TiV3C2P2 in P3m1, no. 156
functional: BEEF-vdW
remark: doubtful: the average over energy may be far from the value at the Fermi level itself, and can even change the other way
density of states within about 0.4 eV of the Fermi level: 0.406 states/eV per atom

Hf3ZrNb2N6 in P-6m2, neutral N vacancy (next to 3 Hf and 3 Nb), 48-atom cell
functional: DFT-r2SCAN
density of states within about 0.4 eV of the Fermi level: 0.335 states/eV per atom

1T-NbS2 in P-3m1, no. 164
functional: DFT (LDA)
density of states within about 0.4 eV of the Fermi level: 0.539 states/eV per atom

Hf3Ir2CuAl3 in P31m, Pt substituting for Ir, 1 in 6
functional: DFT (LDA)
density of states within about 0.4 eV of the Fermi level: 0.360 states/eV per atom

MnFe2Pd4Ni5 in P4/mmm, no. 123
functional: DFT-r2SCAN
density of states within about 0.4 eV of the Fermi level: 0.604 states/eV per atom
spin polarisation near the Fermi level: -50.35 %
largest spin moment on one atom: 3.664 μB

ZrSnTe2S2, isolated sheet
functional: r2SCAN+rVV10
density of states within about 0.4 eV of the Fermi level: 0.183 states/eV per atom

PdAg8 in I4/mmm, no. 139, neutral missing silver atom (next to 11 Ag and 1 Pd), 27-atom cell
functional: TASK
density of states within about 0.4 eV of the Fermi level: 0.217 states/eV per atom

MgTiIrPt in I-4m2, no. 119, cobalt at the platinum position, 1 in 8
functional: DFT-r2SCAN
remark: doubtful: the average over energy may be far from the value at the Fermi level itself, and can even change the other way
density of states within about 0.4 eV of the Fermi level: 0.306 states/eV per atom

VZn3Ga3 in R-3m, no. 166, neutral missing vanadium atom, 28-atom cell
functional: DFT (LDA)
density of states within about 0.4 eV of the Fermi level: 0.379 states/eV per atom

Ag3In4Sn in P3m1, Pb substituting for In (next to 3 Ag and 9 In), 1 in 16
functional: DFT-r2SCAN
remark: doubtful
density of states within about 0.4 eV of the Fermi level: 0.362 states/eV per atom

MoPt6Pd in P4/mmm
functional: HSE12s
density of states within about 0.4 eV of the Fermi level: 0.736 states/eV per atom

LaMo23Ir8 in I-4m2, no. 119
functional: DFT-HSE06
remark: doubtful: the cell's symmetry or starting geometry may have kept it from a lower structure
density of states within about 0.4 eV of the Fermi level: 0.893 states/eV per atom

SrLaRu2Si2 in P4mm, no. 99, neutral missing ruthenium atom, 24-atom cell
functional: rSCAN
density of states within about 0.4 eV of the Fermi level: 0.634 states/eV per atom

ScNiGa4 in P21/m, no. 11, cadmium at the gallium position (2-fold site), 1 in 16
functional: GAM
density of states within about 0.4 eV of the Fermi level: 0.332 states/eV per atom

W2TiVO8 in Imm2, no. 44, neutral missing tungsten atom (site 1 of 2), 36-atom cell
functional: r2SCAN+D3(BJ)
density of states within about 0.4 eV of the Fermi level: 0.246 states/eV per atom
spin polarisation near the Fermi level: 48.54 %
net spin moment of the cell: 6.899 μB
largest spin moment on one atom: 1.758 μB

W2MoGe3Si3 in Cm
functional: DFT-PBEsol
density of states within about 0.4 eV of the Fermi level: 0.192 states/eV per atom

YSc2Al in P4mm, no. 99
functional: DFT-PBEsol
density of states within about 0.4 eV of the Fermi level: 1.181 states/eV per atom

AuCu2Sn3 in P-3m1, no. 164, neutral missing tin atom (site 1 of 3), 36-atom cell
functional: HSE12
density of states within about 0.4 eV of the Fermi level: 0.287 states/eV per atom

VCr2AlB4 in Pmmm, no. 47, neutral nitrogen interstitial, 32-atom cell
functional: DFT-r2SCAN
density of states within about 0.4 eV of the Fermi level: 0.332 states/eV per atom

Nb2Mn3Ge in R-3m, no. 166, tantalum at the niobium position, 25% Ta
functional: DFT-r2SCAN
density of states within about 0.4 eV of the Fermi level: 0.767 states/eV per atom
spin polarisation near the Fermi level: 3.28 %
net spin moment of the cell: 9.596 μB
largest spin moment on one atom: 2.188 μB

Nb2VW in P4/mmm, no. 123, neutral missing niobium atom, 32-atom cell
functional: DFT-PBEsol
remark: not the ground state; doubtful
density of states within about 0.4 eV of the Fermi level: 1.208 states/eV per atom

Y3NiSn5 in P31m, no. 157
functional: DFT-HSE06
density of states within about 0.4 eV of the Fermi level: 0.472 states/eV per atom

Zr3PdNiCuAl3 in P-6, no. 174
functional: BEEF-vdW
density of states within about 0.4 eV of the Fermi level: 0.675 states/eV per atom

V3Pd5 in Cmmm, no. 65
functional: DFT-PBEsol
density of states within about 0.4 eV of the Fermi level: 1.094 states/eV per atom